Simulation summary

| Formula | Space group | System | Theory | Remark | Result |
|---|---|---|---|---|---|
| tetragonal SrCu₉Si₄ | I4/mcm | (001) surface plane | RPBE | - | oxygen adsorption energy calculated with the RPBE functional -0.42 eV; CO adsorption energy (RPBE) -0.74 eV; ΔE(*O) − ΔE(*CO) (GGA-RPBE) 0.31 eV |
| ZrTi2Co3 | P-3m1 | (10-12) surface, slab: large | RPBE | - | oxygen adsorption energy calculated with the RPBE functional -2.196 eV |
| tetragonal TaFePd₆ | P4/mmm | (201) surface plane | RPBE | - | oxygen adsorption energy calculated with the RPBE functional -0.89 eV; CO adsorption energy (RPBE) -1.03 eV; ΔE(*O) − ΔE(*CO) (GGA-RPBE) 0.134 eV |
| monoclinic Fe₃Sn₄ | C2/m | (20-1) surface plane | RPBE | - | oxygen adsorption energy calculated with the RPBE functional 0.32 eV; carbon adsorption energy calculated with the RPBE functional 2.65 eV; RPBE adsorption energy difference E_ads(C) − E_ads(O) 2.34 eV |
| rhombohedral LiSb₂Te₄ | R-3m | (0001) surface plane | RPBE | - | oxygen adsorption energy calculated with the RPBE functional 2.03 eV; CO adsorption energy (RPBE) -0.01 eV; ΔE(*O) − ΔE(*CO) (GGA-RPBE) 2.04 eV |
| monoclinic BaCuN | C2/c | (001) surface plane | RPBE | - | oxygen adsorption energy calculated with the RPBE functional -0.69 eV; CO adsorption energy (RPBE) -1.95 eV; ΔE(*O) − ΔE(*CO) (GGA-RPBE) 1.26 eV |
| orthorhombic Ti₄BeN₂ | Cmcm | (130) surface plane | RPBE | - | oxygen adsorption energy calculated with the RPBE functional -2.89 eV |
| rhombohedral ordered Hf₀.₅Ti₀.₅C | R-3m | (10-14) surface plane | RPBE | - | oxygen adsorption energy calculated with the RPBE functional -0.02 eV |
| Ca3Cu4Sn4 | Immm | - | RPBE | - | oxygen adsorption energy calculated with the RPBE functional -0.79 eV; CO adsorption energy (RPBE) -0.70 eV; ΔE(*O) − ΔE(*CO) (GGA-RPBE) -0.10 eV |
| orthorhombic La₂In₃Sn₃ | Pmmm | (112) surface plane | RPBE | - | oxygen adsorption energy calculated with the RPBE functional -0.55 eV; CO adsorption energy (RPBE) -0.48 eV; ΔE(*O) − ΔE(*CO) (GGA-RPBE) -0.07 eV |
| orthorhombic BaYCuS₃ | Cmcm | (130) surface plane | RPBE | - | oxygen adsorption energy calculated with the RPBE functional 1.55 eV; CO adsorption energy (RPBE) -0.43 eV; ΔE(*O) − ΔE(*CO) (GGA-RPBE) 1.98 eV |
| Pd5Se4 | P21/c | (10-2) surface | RPBE | - | oxygen adsorption energy calculated with the RPBE functional 1.83 eV; carbon adsorption energy calculated with the RPBE functional 3.67 eV; RPBE adsorption energy difference E_ads(C) − E_ads(O) 1.839 eV |
| orthorhombic Y₂Rh₂Zn | Immm | (112) surface plane, slab: large | RPBE | - | oxygen adsorption energy calculated with the RPBE functional -1.71 eV; OH adsorption energy (RPBE) -1.82 eV; ΔE(*O) − ΔE(*OH) (GGA-RPBE) 0.11 eV |
| monoclinic ReFeSi | Pm | (100) surface plane | RPBE | - | oxygen adsorption energy calculated with the RPBE functional -0.39 eV; carbon adsorption energy calculated with the RPBE functional 2.49 eV; RPBE adsorption energy difference E_ads(C) − E_ads(O) 2.874 eV |
| cubic Co₄Ga₃Ge | Im-3m | (110) surface plane, slab: large | RPBE | - | oxygen adsorption energy calculated with the RPBE functional 0.368 eV |
| Cr3Si-type Mo₃Al | - | (100) surface plane | RPBE | - | oxygen adsorption energy calculated with the RPBE functional -1.44 eV; carbon adsorption energy calculated with the RPBE functional 1.41 eV; RPBE adsorption energy difference E_ads(C) − E_ads(O) 2.85 eV |
| orthorhombic CuS | Cmcm | (100) surface plane | RPBE | - | oxygen adsorption energy calculated with the RPBE functional 1.65 eV |
| tetragonal Ta₅Be₂As | I4/mcm | (100) surface plane, slab: large | RPBE | - | oxygen adsorption energy calculated with the RPBE functional -2.782 eV |
| tetragonal Ni₈As | I4/mmm | (301) surface plane | RPBE | - | oxygen adsorption energy calculated with the RPBE functional 0.175 eV |
| tetragonal Fe₆AlGe | P4/mmm | (001) surface plane, slab: large | RPBE | - | oxygen adsorption energy calculated with the RPBE functional -1.152 eV |
| trigonal PdTe₂ | P-3m1 | (0001) surface plane | RPBE | - | oxygen adsorption energy calculated with the RPBE functional 1.92 eV; CO adsorption energy (RPBE) -0.01 eV; ΔE(*O) − ΔE(*CO) (GGA-RPBE) 1.927 eV |
| tetragonal Ta₅Ge₃ | I4/mcm | (310) surface plane, slab: large | RPBE | - | oxygen adsorption energy calculated with the RPBE functional -2.506 eV |
| tetragonal ScCoPO | P4/nmm | (102) surface plane | RPBE | - | oxygen adsorption energy calculated with the RPBE functional -0.74 eV; nitrogen adsorption energy calculated with the RPBE functional -0.13 eV; RPBE adsorption energy difference E_ads(N) − E_ads(O) 0.613 eV |
| monoclinic LiNiPt₂O₆ | C2/m | (001) surface plane | RPBE | relaxed again to a volume 11% larger than its try's | oxygen adsorption energy calculated with the RPBE functional 3.465 eV; OOH adsorption energy (RPBE) 4.03 eV; ΔE(*O) − ΔE(*OOH) (GGA-RPBE) -0.56 eV |